Relaxed structures from a DFT study of a vacancy of In next to interstitial H in InP (F-43m)

They can include metastable forms, forms that only their symmetry keeps from distorting, and reference structures, such as a clean host or a free molecule. Many lattices were held, and may come from another functional. Learned potentials proposed many of the starting structures, and made any amorphous part.

A supercell with the defect (1 H, 107 In and 108 P atoms, charge -1, net moment 1 μB), relaxed in HSE06:
216
Lattice="0 0 17.7201 0 17.7203 0 -17.7203 0 0" pbc="T T T"
In -11.827 0.002 0
In -17.718 5.896 0
In -0.005 11.824 -0.001
In -5.896 17.716 -0.001
H -16.951 0.779 0.723
P -4.432 1.51 1.448
P -1.509 4.426 1.448
P -16.213 13.288 1.449
P -13.296 16.213 1.448
P -10.336 1.476 1.473
P -13.283 4.438 1.476
P -7.388 4.434 1.473
P -16.245 7.386 1.474
P -10.333 7.388 1.475
P -4.434 7.387 1.473
P -13.286 10.332 1.473
P -7.382 10.339 1.474
P -1.477 10.334 1.473
P -10.334 13.287 1.473
P -4.428 13.293 1.468
P -7.386 16.244 1.473
P -16.148 1.576 1.574
P -1.566 16.153 1.55
In -2.979 0.05 2.939
In -11.81 2.953 2.95
In -5.906 2.955 2.943
In -14.767 5.912 2.95
In -2.954 5.904 2.941
In -14.766 11.815 2.943
In -2.951 11.815 2.946
In -17.675 14.739 2.941
In -11.818 14.768 2.941
In -5.905 14.77 2.945
In -8.861 0 2.951
In -0.043 3 2.961
In -8.86 5.908 2.951
In -11.812 8.862 2.951
In -5.905 8.863 2.95
In -0.001 8.86 2.952
In -8.858 11.817 2.95
In -14.725 17.679 2.96
P -13.282 1.475 4.434
P -7.384 1.48 4.428
P -1.48 1.484 4.432
P -16.244 4.44 4.435
P -10.336 4.431 4.432
P -4.433 4.433 4.428
P -13.288 7.385 4.432
P -7.382 7.386 4.43
P -1.48 7.381 4.427
P -16.24 10.336 4.428
P -10.334 10.339 4.43
P -4.428 10.341 4.429
P -13.288 13.288 4.427
P -7.379 13.293 4.428
P -1.471 13.289 4.427
P -16.238 16.239 4.432
P -10.339 16.242 4.426
P -4.428 16.25 4.424
In -11.808 -0.001 5.912
In -5.909 0.004 5.908
In 0 0 5.902
In -14.771 2.95 5.905
In -8.86 2.953 5.91
In -2.958 2.958 5.91
In -11.816 5.905 5.909
In -5.905 5.907 5.907
In -0.001 5.914 5.912
In -14.767 8.861 5.91
In -8.86 8.861 5.907
In -2.951 8.861 5.905
In -17.717 11.81 5.909
In -11.813 11.816 5.906
In -5.904 11.817 5.906
In -14.762 14.763 5.91
In -8.859 14.77 5.904
In -2.948 14.772 5.901
P -16.246 1.475 7.383
P -10.335 1.478 7.391
P -4.43 1.477 7.387
P -13.294 4.426 7.384
P -7.382 4.431 7.386
P -1.475 4.431 7.387
P -16.242 7.385 7.391
P -10.337 7.383 7.384
P -4.428 7.385 7.384
P -13.289 10.338 7.385
P -7.382 10.339 7.383
P -1.476 10.335 7.388
P -16.244 13.29 7.387
P -10.335 13.293 7.383
P -4.425 13.295 7.38
P -13.29 16.245 7.386
P -7.384 16.244 7.387
P -1.475 16.245 7.383
In -8.86 0.001 8.87
In -2.949 0.002 8.868
In -11.822 2.949 8.869
In -0.003 2.949 8.868
In -5.906 2.954 8.866
In -14.772 5.898 8.868
In -8.862 5.905 8.863
In -2.952 5.906 8.864
In -11.816 8.858 8.863
In -5.905 8.862 8.862
In 0.001 8.86 8.87
In -14.766 11.814 8.865
In -8.859 11.816 8.861
In -2.949 11.82 8.864
In -17.718 14.77 8.867
In -11.814 14.768 8.864
In -5.9 14.771 8.864
In -14.772 17.717 8.868
P -13.3 1.477 10.346
P -7.378 1.474 10.344
P -1.475 1.474 10.347
P -16.243 4.421 10.346
P -10.34 4.428 10.338
P -4.427 4.428 10.34
P -13.292 7.38 10.338
P -7.383 7.383 10.337
P -1.472 7.375 10.344
P -16.245 10.342 10.343
P -10.337 10.337 10.336
P -4.428 10.339 10.335
P -13.291 13.293 10.339
P -7.381 13.293 10.335
P -1.479 13.297 10.343
P -16.246 16.245 10.346
P -10.345 16.248 10.344
P -4.423 16.242 10.343
In -5.891 0.005 11.826
In -14.794 2.927 11.846
In -8.862 2.95 11.816
In -2.953 2.953 11.831
In -11.82 5.9 11.819
In -5.906 5.903 11.816
In -0.007 5.886 11.831
In -14.77 8.858 11.815
In -8.862 8.858 11.815
In -2.95 8.858 11.812
In -17.716 11.828 11.825
In -11.816 11.814 11.815
In -5.903 11.817 11.815
In -14.767 14.767 11.83
In -8.861 14.77 11.812
In -2.932 14.788 11.841
In -11.835 17.714 11.832
In -0.002 17.717 11.845
P -16.256 1.465 13.332
P -10.34 1.473 13.29
P -4.412 1.465 13.308
P -13.297 4.424 13.292
P -7.385 4.427 13.29
P -1.463 4.405 13.316
P -16.247 7.381 13.289
P -10.339 7.38 13.289
P -4.427 7.382 13.288
P -13.292 10.335 13.289
P -7.383 10.337 13.288
P -1.474 10.334 13.285
P -16.254 13.306 13.306
P -10.337 13.293 13.287
P -4.428 13.293 13.288
P -7.386 16.247 13.286
P -1.472 16.248 13.325
P -13.317 16.256 13.316
In -8.861 0 14.771
In -2.857 0.087 14.844
In -11.827 2.938 14.768
In -5.894 2.952 14.763
In -14.783 5.894 14.768
In -8.862 5.902 14.766
In -2.953 5.892 14.762
In -11.818 8.858 14.765
In -5.905 8.858 14.764
In -0.001 8.859 14.77
In -14.768 11.824 14.762
In -8.861 11.816 14.764
In -2.944 11.819 14.764
In -11.827 14.768 14.762
In -5.9 14.778 14.764
In -17.634 14.86 14.842
In -0.095 2.844 14.859
In -14.878 17.627 14.859
P -13.308 1.45 16.225
P -7.378 1.476 16.241
P -16.271 4.414 16.224
P -10.343 4.424 16.239
P -4.43 4.43 16.245
P -13.296 7.378 16.239
P -7.384 7.382 16.24
P -1.477 7.377 16.241
P -16.245 10.342 16.241
P -10.337 10.336 16.24
P -4.427 10.338 16.237
P -13.29 13.288 16.244
P -7.382 13.294 16.237
P -1.454 13.295 16.214
P -10.344 16.244 16.242
P -4.424 16.267 16.215
P -1.324 1.3 16.441
P -16.419 16.39 16.439
In -2.89 2.885 17.608
In -14.834 14.827 17.609
In -14.741 2.981 17.674
In -8.859 2.951 17.714
In -11.809 5.911 17.716
In -5.903 5.902 17.714
In -14.769 8.862 17.714
In -8.858 8.862 17.715
In -2.952 8.858 17.714
In -11.817 11.817 17.714
In -5.907 11.813 17.712
In -8.863 14.769 17.714
In -2.966 14.754 17.654
